First-principles data

Y$_{3}$ScNi$_{4}$Bi$_{4}$ [P$\bar{4}$3m] was studied in DFT-PBEsol, where its bulk modulus B equals 92 GPa.
YAg$_{2}$B$_{2}$C [I4/mmm] was studied in DFT-r2SCAN, where its bulk modulus B equals 138 GPa.
Within PET-OMat-S (machine-learned potential), NbMoN [P3m1] is found to have a bulk modulus B of 224 GPa.
LiHgP [F$\bar{4}$3m] was studied in DFT (LDA), where its bulk modulus B equals 66 GPa.